Simulation summary

We ran PBEsol on ZrSiS [P4/nmm] and found that its lowest optical phonon at the zone centre (negative if imaginary) is 130.5 cm⁻¹.

When Sn$_{4}$InCa [Immm] is calculated with SCAN+rVV10, the density of states within about 0.2 eV of the Fermi level is 0.461 states/eV per atom.

When Zn$_{3}$Mg$_{4}$O$_{7}$ [R$\bar{3}$m] (R$\bar{3}$m configuration, 14% heteroatomic pairs) is calculated with PBEsol, the computed smallest direct gap is 1.929 eV.

When PtCdLa$_{2}$O$_{6}$ [R$\bar{3}$] (+1.2% uniaxial deformation along [1$\bar{1}$00]) is calculated with r2SCAN, the computed band gap is 2.15 eV.